Computed values

Formula  Symmetry  System  Theory  Average DOS within approximately ±0.4 eV of the Fermi level [states/eV per atom]
tetragonal Pd₉CuBi₂  P4/mmm  -  PBEsol  0.676
trigonal Sc₃Sb₂S  P3̄m1  V_Sb⁰ center, calculated in a cell of 24 atoms  mBEEF  0.434